Calculated properties

[r²SCAN] BaCrTeO6 (C2): shear modulus = 37.8 GPa, Young's modulus = 101 GPa, Poisson ratio = 0.33, density = 5.16 g/cm³, hydrostatic bulk modulus = 92.3 GPa, universal anisotropy index = 2.6
[r²SCAN] SrLa2WO7 (P21/c): mean Bader charge (Sr) = 1.64 e, mean Bader charge (La) = 2.17 e, mean Bader charge (W) = 3.09 e, mean Bader charge (O) = -1.30 e